Calculated properties

Calculations on a neutral Ti vacancy in TiCoNiSi6 in P3m1 (36-atom cell, from the pure elements) with AM05 (remark: doubtful: it includes the strain energy of another functional's geometry) yield a defect formation enthalpy ΔHf of 3.16 eV.